Simulation summary

[r²SCAN] hexagonal TaN (tantalum(III) nitride) in P-6m2, bound C–vacancy pair, with the vacancy on the Ta site,, C coordination: 1 N, host N off-site: lowest of the three local vibrational mode energies of C (host atoms fixed) = 69 meV, second-lowest of the three local vibrational mode energies of C (host atoms fixed) = 83 meV, energy of the highest of the three local vibrational modes of C in a frozen host lattice = 123 meV
[r²SCAN] cubic Rh (elemental rhodium) in Fm-3m, one carbon atom captured by a single vacancy, C at a site neighboring 5 Rh: lowest of the three local vibrational mode energies of C (host atoms fixed) = 51 meV, second-lowest of the three local vibrational mode energies of C (host atoms fixed) = 78 meV, energy of the highest of the three local vibrational modes of C in a frozen host lattice = 78 meV
[r²SCAN] tetragonal TiAl3 (titanium trialuminide) in I4/mmm, bound C–vacancy pair, with the vacancy on the Ti site,, C coordination: 4 Al + 1 Ti: lowest of the three local vibrational mode energies of C (host atoms fixed) = 56 meV, second-lowest of the three local vibrational mode energies of C (host atoms fixed) = 62 meV, energy of the highest of the three local vibrational modes of C in a frozen host lattice = 87 meV
[r²SCAN] orthorhombic TiSi2 (titanium disilicide) in Fddd, bound C–vacancy pair, with the vacancy on the Si site,, C coordination: 3 Si + 1 Ti: lowest of the three local vibrational mode energies of C (host atoms fixed) = 38 meV, second-lowest of the three local vibrational mode energies of C (host atoms fixed) = 59 meV, energy of the highest of the three local vibrational modes of C in a frozen host lattice = 75 meV
[r²SCAN] hexagonal Ru (elemental ruthenium) in P63/mmc, interstitial C (C_i) diffusion, at the highest-energy saddle point for 3D diffusion, C coordinated by 4 Ru: vibrational quantum of C for the lower of two modes orthogonal to the reaction coordinate (rigid host) = 98 meV, higher vibrational energy ħω of C perpendicular to the migration path (host atoms fixed) = 106 meV
[r²SCAN] orthorhombic IrSi (iridium monosilicide) in Pnma, bound C–vacancy pair, with the vacancy on the Ir site,, C coordination: 3 Si + 1 Ir: lowest of the three local vibrational mode energies of C (host atoms fixed) = 68 meV, second-lowest of the three local vibrational mode energies of C (host atoms fixed) = 74 meV, energy of the highest of the three local vibrational modes of C in a frozen host lattice = 90 meV
[r²SCAN] cubic CoSi (cobalt monosilicide) in P213, C_i, additional low-energy C_i geometry, neighbors Co ×3 and Si ×3, nearest perfect-crystal Si site 1.77 Å away: lowest of the three local vibrational mode energies of C (host atoms fixed) = 80 meV, second-lowest of the three local vibrational mode energies of C (host atoms fixed) = 80 meV, energy of the highest of the three local vibrational modes of C in a frozen host lattice = 82 meV
[RPBE] cubic Ni (nickel) in Fm-3m, one carbon atom captured by a single vacancy, FM, C coordinated by 6 Ni: lowest of the three local vibrational mode energies of C (host atoms fixed) = 76 meV, second-lowest of the three local vibrational mode energies of C (host atoms fixed) = 76 meV, energy of the highest of the three local vibrational modes of C in a frozen host lattice = 76 meV
[r²SCAN] cubic RhAl (rhodium aluminide) in Pm-3m, bound C–vacancy pair, with the vacancy on the Al site,, C coordination: 1 Al + 4 Rh: lowest of the three local vibrational mode energies of C (host atoms fixed) = 52 meV, second-lowest of the three local vibrational mode energies of C (host atoms fixed) = 67 meV, energy of the highest of the three local vibrational modes of C in a frozen host lattice = 67 meV
[r²SCAN] tetragonal TiAl (titanium monoaluminide) in P4/mmm, interstitial C (C_i) diffusion, (001) in-plane diffusion, highest-lying saddle configuration, carbon neighboured by 2 Al and 2 Ti (remark: run without spin, though r2SCAN would give the crystal moments): vibrational quantum of C for the lower of two modes orthogonal to the reaction coordinate (rigid host) = 56 meV, higher vibrational energy ħω of C perpendicular to the migration path (host atoms fixed) = 96 meV
[RPBE] cubic Fe (elemental iron) in Im-3m, one carbon atom captured by a single vacancy, FM, C coordinated by 5 Fe: lowest of the three local vibrational mode energies of C (host atoms fixed) = 48 meV, second-lowest of the three local vibrational mode energies of C (host atoms fixed) = 62 meV, energy of the highest of the three local vibrational modes of C in a frozen host lattice = 62 meV
[r²SCAN] cubic Ta (elemental tantalum) in Im-3m, C_i, energetically preferred site, C with 6 neighboring Ta: lowest of the three local vibrational mode energies of C (host atoms fixed) = 68 meV, second-lowest of the three local vibrational mode energies of C (host atoms fixed) = 68 meV, energy of the highest of the three local vibrational modes of C in a frozen host lattice = 102 meV
[r²SCAN] orthorhombic TiSi (titanium monosilicide) in Pnma, interstitial C (C_i) diffusion, C at the maximum of the energy profile for [010] diffusion, with 2 Ti and 2 Si as neighbors: vibrational quantum of C for the lower of two modes orthogonal to the reaction coordinate (rigid host) = 65 meV, higher vibrational energy ħω of C perpendicular to the migration path (host atoms fixed) = 112 meV
[r²SCAN] trigonal Ni2Al3 in P-3m1, interstitial C (C_i) diffusion, highest saddle point along the three-dimensional migration path, C adjacent to 2 Ni and 3 Al: vibrational quantum of C for the lower of two modes orthogonal to the reaction coordinate (rigid host) = 51 meV, higher vibrational energy ħω of C perpendicular to the migration path (host atoms fixed) = 96 meV
[r²SCAN] Mo in Im-3m, interstitial C, most stable site, C next to 6 Mo: lowest of the three local vibrational mode energies of C (host atoms fixed) = 63 meV, second-lowest of the three local vibrational mode energies of C (host atoms fixed) = 63 meV, energy of the highest of the three local vibrational modes of C in a frozen host lattice = 110 meV